Computed values

Formula, Space group, Functional, Remark, Result
AuHg2InS4, Cm, vdW-DF3-opt2, doubtful: it includes the strain energy of another functional's geometry, energy of formation -0.26 eV per atom
orthorhombic TiNbCo2Cu, Ama2, HSE06, -, volume 13.4 Å³ per atom